| crystal | system | method | result |
|---|---|---|---|
| [AlF4(H2O)2]- (solvent: water) | octahedral structure, 2S + 1 = 1 | B3LYP-D4/C-PCM with 12 explicit outer waters | ⟨d(Al–F)⟩ 1.809 Å; mean Al–O(aqua) distance 1.965 Å; number of solute–H···OH₂ hydrogen bonds to the outer waters 4; number of H-bonds accepted from outer-shell waters 6 |
| [AlF(OH)(H2O)4]+ (solvent: water) | octahedral structure, 2S + 1 = 1 | B3LYP-D4/C-PCM with 12 explicit outer waters | ⟨d(Al–F)⟩ 1.800 Å; mean aluminum–oxygen distance for coordinated OH⁻ 1.847 Å; mean Al–O(aqua) distance 1.940 Å; number of solute–H···OH₂ hydrogen bonds to the outer waters 9; number of H-bonds accepted from outer-shell waters 4 |